DFT results

| Compound | Symmetry | System | Theory | Remark | Result |
|---|---|---|---|---|---|
| VPd2 | No. 71 | -2.4% axial strain in the [001] direction | HSE12s | - | density of states within about 0.2 eV of the Fermi energy 0.595 states/eV per atom; average Fermi velocity 5.628 10⁵ m/s; elastic strain energy 3.391 meV per atom; uniaxial stress (+ tensile, − compressive) -3.801 GPa |
| BaSrIr2Ge6 | No. 38 | - | DFT (PBEsol) | - | density of states within about 0.2 eV of the Fermi energy 0.374 states/eV per atom |
| NbWHfC3 | No. 156 | - | rev-vdW-DF2 | - | density of states within about 0.2 eV of the Fermi energy 0.462 states/eV per atom |
| CaIr2SiSn | I4mm | - | vdW-DF-cx | - | density of states within about 0.2 eV of the Fermi energy 0.303 states/eV per atom |
| Pt5Ag | No. 123 | - | r2SCAN+SOC | doubtful | density of states within about 0.2 eV of the Fermi energy 1.257 states/eV per atom |
| Mn3Al2Sn | No. 164 | - | hybrid DFT (HSE06) | doubtful: it relaxed to a cell whose proportions differ from the given one's by over 8% | density of states within about 0.2 eV of the Fermi energy 0.460 states/eV per atom; spin polarization around the Fermi energy -39.49 %; largest on-site spin moment 4.270 μ_B |
| NiSi2 | Fm-3m | - | DFT (r2SCAN) | - | density of states within about 0.2 eV of the Fermi energy 0.271 states/eV per atom; average Fermi velocity 6.639 10⁵ m/s |
| HfSeTe | No. 156 | +3.6% axial strain in the [11-20] direction | HSE06+D3(BJ) | - | density of states within about 0.2 eV of the Fermi energy 0.132 states/eV per atom; elastic strain energy 9.197 meV per atom; uniaxial stress (+ tensile, − compressive) 3.266 GPa |
| PtPd6Cu | Fm-3m | - | optB86b-vdW | - | density of states within about 0.2 eV of the Fermi energy 1.513 states/eV per atom |
| RuNi5Sn2 | No. 139 | - | PBEsol+SOC | - | density of states within about 0.2 eV of the Fermi energy 1.247 states/eV per atom; largest on-site spin moment 0.376 μ_B; maximum magnitude of the site-projected orbital moment 0.025 μ_B |
| L21 MgNi2Sb | - | - | LDA (VWN) | - | density of states within about 0.2 eV of the Fermi energy 0.423 states/eV per atom; average Fermi velocity 6.249 10⁵ m/s |
| TiTaCuC | No. 160 | - | hybrid DFT (HSE06) | - | density of states within about 0.2 eV of the Fermi energy 0.291 states/eV per atom; average Fermi velocity 3.633 10⁵ m/s |
| Ti4Mo | I4/m | - | mBEEF | - | density of states within about 0.2 eV of the Fermi energy 1.524 states/eV per atom |
| WPtHg | No. 129 | - | WC | - | density of states within about 0.2 eV of the Fermi energy 0.470 states/eV per atom |
| rock-salt indium(II) telluride | - | (111) in-plane biaxial strain of -1.2% | WC | - | density of states within about 0.2 eV of the Fermi energy 0.477 states/eV per atom; average Fermi velocity 9.779 10⁵ m/s |
| Mo7Ag | P4/mmm | - | DFT (PBEsol) | - | density of states within about 0.2 eV of the Fermi energy 0.825 states/eV per atom; modulus of rigidity (Hill average) 99.36 GPa; Young's modulus E in the Hill approximation 263.6 GPa; elastic modulus C11 367.4 GPa; elastic modulus C12 197.5 GPa; elastic modulus C13 187.7 GPa |